a-HfO<sub>2</sub> with an OH site density of 6.7 sites/nm², (cyclopentadienyl)trimethoxohafnium adsorbed on a full inhibitor layer of aniline (bound by aniline + OH* → C6H6N* + H2O; 4.2 per nm²), lateral cell area: 1.19 nm²; r2SCAN+rVV10 (remark: one patch of a glass that a learned potential made); shortest distance from the molecule's Hf to an inhibitor's H: 3.27 Å; height of the precursor Hf atom above the topmost heavy atom of the undisturbed layer: 1.4 Å; net molecular charge in the adsorbed state (Bader partitioning): -0.02 e
native oxide of molybdenum, modeled as amorphous MoO<sub>3</sub> with 4.1 OH per nm², reaction O-H* + Ru(EtCp)2 → O-Ru(EtCp)* + EtCpH (Ru(EtCp)2 = bis(ethylcyclopentadienyl)ruthenium) at a full inhibitor layer of pyridine (bound by pyridine → C5H4N* + H*; 2.0 per nm²), less one molecule per cell,, 1.46 nm² surface unit cell, gas-phase pressure of 10 Pa; transition-state theory on optB88-vdW//r2SCAN+rVV10 (remark: not checked against measurements; a structure isn't fully relaxed; from a constrained structure, not a true saddle; one patch of a glass that a learned potential made; with estimated vibrations); Arrhenius activation energy at 250 °C, relative to the adsorbed state: 0.99 eV; lg(k/s⁻¹) for the reaction starting from the adsorbed state, 250 °C: 3.7; base-10 logarithm of the reverse rate coefficient in s⁻¹ at 250 °C: 11.6; log10 of the reactive sticking coefficient at 250 °C: -7.8
amorphous SiO2 with 4.1 OH per nm², reaction O-H* + Co(iPr-amd)2 → O-Co(iPr-amd)* + HiPr-amd (Co(iPr-amd)2 = bis(N,N'-diisopropylacetamidinato)cobalt) at a full inhibitor layer of (dimethylamino)trimethylsilane (bound by SiMe3(NMe2) + H* → SiC3H9* + C2H7N; 2.8 per nm²), 1.45 nm² cell, gas at 10 Pa; transition-state theory on rev-vdW-DF2//r2SCAN+rVV10 (remark: not checked against measurements; a higher saddle may lie on the way; from a constrained structure, not a true saddle; one patch of a glass that a learned potential made; the slab has a lower form; the true top may be higher; with estimated vibrations); Arrhenius activation energy at 250 °C, relative to the adsorbed state: 2.86 eV; lg(k/s⁻¹) for the reaction starting from the adsorbed state, 250 °C: -18.2; log10 of the reactive sticking coefficient at 250 °C: -32.3
Ru(0001) (clean surface), reaction Ru(EtCp)2 → C14H17Ru* + H* (by C-H scission; Ru(EtCp)2 = bis(ethylcyclopentadienyl)ruthenium) at a full inhibitor layer of (diethylamino)trimethylsilane (bound by SiMe3(NEt2) → SiC7H18N* + ½ H2; 1.9 per nm²), less one molecule per cell,, lateral cell area: 1.57 nm²; r2SCAN+rVV10 (remark: an unconfirmed saddle; the inhibitors move aside, over an unknown barrier); length of the reacting C–H bond in the transition-state structure: 1.45 Å; length of the reacting H–Ru bond in the transition-state structure: 1.73 Å; length of the reacting C–Ru bond in the transition-state structure: 2.10 Å
Si(100)-(2×1), with one H on each dimer atom, carrying the product of Mo(MeCp)(CO)2(NO) → Mo(MeCp)(CO)(NO)* + CO, reaction MoH(MeCp)(CO)(NO)* + H2 → MoH2(CO)(NO)* + MeCpH, lateral cell area: 1.18 nm²; rev-vdW-DF2//r2SCAN+rVV10 (remark: not checked against measurements; a lower path may exist); activation barrier from the adsorbed state: 1.44 eV; E<sub>TS</sub> relative to the separated reactants: 1.37 eV
bare Cu(100), reaction Ru(tmm)(CO)3 → Ru(tmm)(CO)2* + CO* (Ru(tmm)(CO)3 = tricarbonyl(trimethylenemethane)ruthenium), 1.01 nm² cell, gas at 10 Pa; transition-state theory on r2SCAN+rVV10 (remark: this method missed its lab check on sticking probabilities; a higher saddle may lie on the way); base-10 logarithm of the reverse rate coefficient in s⁻¹ at 250 °C: 3.5
wurtzite CoO(0001) with 5.7 bridging OH per nm² (a model of cobalt's native oxide), reaction O-H* + Ru(tmm)(CO)3 → O-Ru(CO)3(tmm·H)* (Ru(tmm)(CO)3 = tricarbonyl(trimethylenemethane)ruthenium) at a full inhibitor layer of butylphosphonic acid (bound by BuPO3H2 → PC4H10O3* + H*; 2.8 per nm²), 1.40 nm² cell, gas at 10 Pa; transition-state theory on optB88-vdW//r2SCAN+rVV10 (remark: not checked against measurements; a higher saddle may lie on the way; a product has no bond to the surface, and might desorb; a surface atom is drawn up, over an unknown barrier; an unconfirmed saddle; other bonds change too; the product can fall back, so it assumes a further step that takes 1 s; the true top may be higher; this method nearly closes the oxide's gap; with estimated vibrations); log10 of the site-normalized net reaction rate in s⁻¹ at 150 °C, with competing channels neglected: -4.3; log10 of the site-normalized net reaction rate in s⁻¹ at 250 °C, with competing channels neglected: -6.2; log10 of the site-normalized net reaction rate in s⁻¹ at 350 °C, with competing channels neglected: -7.4
bare C54 TiSi<sub>2</sub>(001) surface, reaction C4H9S* + H2O → BuSH + OH* at a full inhibitor layer of butanethiol (bound by BuSH → C4H9S* + H*; 5.1 per nm²), lateral cell area: 1.57 nm²; r2SCAN+rVV10 (remark: this method missed its lab check on layers' densities and losses; the slab has a lower form); reaction energy to the adsorbed products, relative to the separated reactants: -0.07 eV; reaction energy between isolated reactants and isolated products: 0.81 eV; overall reaction energy, separated reactants to separated products (annealed surface): 0.71 eV; gaseous product desorption energy: 0.88 eV